Simulation summary

r²SCAN+rVV10 gives H$_{5}$O$_{9}$AgS$_{2}$ (P2$_{1}$/c) a hole effective mass along the c axis of 8.0 mₑ and a m$_{h}$* (∥ b) of 26 mₑ.
DFT (r2SCAN) predicts that 6H-Ru$_{2}$LuBa$_{3}$O$_{9}$ has a valence-band hole effective mass within the ab plane of 3.3 mₑ.
r²SCAN+U predicts that NaU3O8 (P-62m) has a valence-band hole effective mass within the ab plane of 7.7 mₑ.
r²SCAN+rVV10 gives C13H20ClGaN2O2 (P-1) a m$_{h}$* (∥ b) of 8.0 mₑ.
r²SCAN+U predicts that the lithium nickel palladium oxide LiNiPdO$_{4}$ (Imma) has a hole effective mass along the c axis of 1.9 mₑ, a m$_{h}$* (∥ b) of 1.9 mₑ and a m$_{h}$* (∥ a) of 3.8 mₑ.
r²SCAN+U gives MgFe11O18 (P1) a hole effective mass m$_{h}$* at 14° to the [110] axis of 2.6 mₑ, a hole effective mass m$_{h}$* at 18° to the [011] axis of 3.5 mₑ and a hole effective mass m$_{h}$* at 22° to the [1−10] axis of 6.2 mₑ.
r²SCAN+rVV10 gives C$_{13}$H$_{11}$ClO$_{4}$ (P-1) a m$_{h}$* (∥ a) of 2.0 mₑ.
r²SCAN+U predicts that Mg30CoMnO32 (P4/mmm) has a valence-band hole effective mass within the ab plane of 27 mₑ and a hole effective mass along the c axis of 1.8 mₑ.